Simulation summary

Compound; Case; Theory; Remark; Result
pair of neutral Os atoms in vacuum; energies in the center-of-mass system, classical scattering by the repulsive branch of the lowest state identified; scalar-relativistic ωB97M-V; not checked against measurements; "transport cross section at 100 eV 5.13 Å²; transport cross section at 300 eV 3.57 Å²; transport cross section at 1000 eV 2.19 Å²; transport cross section at 3000 eV 1.30 Å²"
free pair of neutral calcium and lanthanum atoms; energies in the center-of-mass system, classical scattering by the repulsive branch of the lowest state identified; scalar-relativistic LDA; not checked against measurements; "transport cross section at 100 eV 4.74 Å²; transport cross section at 300 eV 2.86 Å²; transport cross section at 1000 eV 1.45 Å²; transport cross section at 3000 eV 0.736 Å²"
free pair of neutral arsenic and tungsten atoms; energies in the center-of-mass system, classical scattering by the repulsive branch of the lowest state identified; scalar-relativistic PBE0; not checked against measurements; "transport cross section at 100 eV 4.71 Å²; transport cross section at 300 eV 3.01 Å²; transport cross section at 1000 eV 1.69 Å²; transport cross section at 3000 eV 0.953 Å²"
free pair of neutral calcium and iridium atoms; energies in the center-of-mass system, classical scattering by the repulsive branch of the lowest state identified; scalar-relativistic r²SCAN; not checked against measurements; "transport cross section at 100 eV 4.08 Å²; transport cross section at 300 eV 2.65 Å²; transport cross section at 1000 eV 1.50 Å²; transport cross section at 3000 eV 0.791 Å²"
free pair of neutral carbon and niobium atoms; energies in the center-of-mass system, classical scattering by the repulsive branch of the lowest state identified; scalar-relativistic LDA; not checked against measurements; "transport cross section at 100 eV 2.38 Å²; transport cross section at 300 eV 1.43 Å²; transport cross section at 1000 eV 0.670 Å²; transport cross section at 3000 eV 0.292 Å²"
free pair of neutral phosphorus and thallium atoms; energies in the center-of-mass system, classical scattering by the repulsive branch of the lowest state identified; scalar-relativistic PBE0; not checked against measurements; "transport cross section at 100 eV 4.22 Å²; transport cross section at 300 eV 2.63 Å²; transport cross section at 1000 eV 1.42 Å²; transport cross section at 3000 eV 0.716 Å²"
free pair of neutral phosphorus and antimony atoms; energies in the center-of-mass system, classical scattering by the repulsive branch of the lowest state identified; scalar-relativistic CCSD(T); "not checked against measurements; less sure, as one determinant describes the pair poorly; the basis may hold a barely bound electron too tightly"; transport cross section at 3000 eV 0.616 Å²
free pair of neutral chromium and tungsten atoms; energies in the center-of-mass system, classical scattering by the repulsive branch of the lowest state identified; scalar-relativistic LDA; not checked against measurements; "transport cross section at 100 eV 3.74 Å²; transport cross section at 300 eV 2.54 Å²; transport cross section at 1000 eV 1.50 Å²; transport cross section at 3000 eV 0.824 Å²"
free pair of neutral sulfur and krypton atoms; energies in the center-of-mass system, classical scattering by the repulsive branch of the lowest state identified; scalar-relativistic PBE0; not checked against measurements; "transport cross section at 100 eV 3.96 Å²; transport cross section at 300 eV 2.32 Å²; transport cross section at 1000 eV 1.11 Å²; transport cross section at 3000 eV 0.523 Å²"
free pair of neutral rubidium and tantalum atoms; energies in the center-of-mass system, classical scattering by the repulsive branch of the lowest state identified; scalar-relativistic PBE0; not checked against measurements; "transport cross section at 100 eV 5.13 Å²; transport cross section at 300 eV 3.24 Å²; transport cross section at 1000 eV 1.81 Å²; transport cross section at 3000 eV 1.00 Å²"
free pair of neutral potassium and lutetium atoms; energies in the center-of-mass system, classical scattering by the repulsive branch of the lowest state identified; scalar-relativistic ωB97M-V; not checked against measurements; "transport cross section at 100 eV 4.36 Å²; transport cross section at 300 eV 2.61 Å²; transport cross section at 1000 eV 1.39 Å²; transport cross section at 3000 eV 0.723 Å²"
free pair of neutral carbon and technetium atoms; energies in the center-of-mass system, classical scattering by the repulsive branch of the lowest state identified; scalar-relativistic ωB97M-V; not checked against measurements; "transport cross section at 100 eV 2.34 Å²; transport cross section at 300 eV 1.43 Å²; transport cross section at 1000 eV 0.681 Å²; transport cross section at 3000 eV 0.299 Å²"
free pair of neutral iron and copper atoms; energies in the center-of-mass system, classical scattering by the repulsive branch of the lowest state identified; scalar-relativistic MP2; "not checked against measurements; less sure, as one determinant describes the pair poorly"; "transport cross section at 100 eV 3.24 Å²; transport cross section at 300 eV 2.00 Å²; transport cross section at 1000 eV 1.07 Å²; transport cross section at 3000 eV 0.567 Å²"
free pair of neutral titanium and bromine atoms; energies in the center-of-mass system, classical scattering by the repulsive branch of the lowest state identified; scalar-relativistic r²SCAN; not checked against measurements; "transport cross section at 100 eV 4.03 Å²; transport cross section at 300 eV 2.43 Å²; transport cross section at 1000 eV 1.21 Å²; transport cross section at 3000 eV 0.595 Å²"
free pair of neutral rubidium and silver atoms; energies in the center-of-mass system, classical scattering by the repulsive branch of the lowest state identified; scalar-relativistic ωB97M-V; not checked against measurements; "transport cross section at 100 eV 4.81 Å²; transport cross section at 300 eV 3.07 Å²; transport cross section at 1000 eV 1.75 Å²; transport cross section at 3000 eV 0.911 Å²"
an isolated pair of neutral Fe and Lu atoms; lowest electronic state found, classical scattering by the repulsive part of the potential, by centre-of-mass energy; scalar-relativistic ωB97M-V; not checked against measurements; "transport cross section at 100 eV 3.79 Å²; transport cross section at 300 eV 2.51 Å²; transport cross section at 1000 eV 1.49 Å²; transport cross section at 3000 eV 0.828 Å²"
an isolated pair of neutral Ru and W atoms; lowest electronic state found, classical scattering by the repulsive part of the potential, by centre-of-mass energy; scalar-relativistic ωB97M-V; not checked against measurements; "transport cross section at 100 eV 4.67 Å²; transport cross section at 300 eV 3.21 Å²; transport cross section at 1000 eV 1.93 Å²; transport cross section at 3000 eV 1.09 Å²"
free pair of neutral nickel and osmium atoms; energies in the center-of-mass system, classical scattering by the repulsive branch of the lowest state identified; scalar-relativistic ωB97M-V; not checked against measurements; "transport cross section at 100 eV 4.07 Å²; transport cross section at 300 eV 2.69 Å²; transport cross section at 1000 eV 1.58 Å²; transport cross section at 3000 eV 0.894 Å²"
free pair of neutral neon and rubidium atoms; energies in the center-of-mass system, classical scattering by the repulsive branch of the lowest state identified; scalar-relativistic LDA; not checked against measurements; "transport cross section at 100 eV 3.08 Å²; transport cross section at 300 eV 1.76 Å²; transport cross section at 1000 eV 0.866 Å²; transport cross section at 3000 eV 0.389 Å²"
free pair of neutral titanium and silver atoms; energies in the center-of-mass system, classical scattering by the repulsive branch of the lowest state identified; scalar-relativistic ωB97M-V; not checked against measurements; "transport cross section at 100 eV 4.04 Å²; transport cross section at 300 eV 2.49 Å²; transport cross section at 1000 eV 1.38 Å²; transport cross section at 3000 eV 0.710 Å²"
free pair of neutral boron and niobium atoms; energies in the center-of-mass system, classical scattering by the repulsive branch of the lowest state identified; scalar-relativistic ωB97M-V; not checked against measurements; "transport cross section at 100 eV 2.35 Å²; transport cross section at 300 eV 1.34 Å²; transport cross section at 1000 eV 0.605 Å²; transport cross section at 3000 eV 0.256 Å²"
free pair of neutral aluminum and cobalt atoms; energies in the center-of-mass system, classical scattering by the repulsive branch of the lowest state identified; scalar-relativistic PBE0; not checked against measurements; "transport cross section at 100 eV 2.82 Å²; transport cross section at 300 eV 1.69 Å²; transport cross section at 1000 eV 0.810 Å²; transport cross section at 3000 eV 0.371 Å²"
free pair of neutral beryllium and yttrium atoms; energies in the center-of-mass system, classical scattering by the repulsive branch of the lowest state identified; scalar-relativistic MP2; "not checked against measurements; less sure, as one determinant describes the pair poorly"; "transport cross section at 100 eV 2.35 Å²; transport cross section at 300 eV 1.22 Å²; transport cross section at 1000 eV 0.522 Å²; transport cross section at 3000 eV 0.204 Å²"
free pair of neutral rubidium and niobium atoms; energies in the center-of-mass system, classical scattering by the repulsive branch of the lowest state identified; scalar-relativistic r²SCAN; not checked against measurements; "transport cross section at 100 eV 5.00 Å²; transport cross section at 300 eV 3.09 Å²; transport cross section at 1000 eV 1.63 Å²; transport cross section at 3000 eV 0.846 Å²"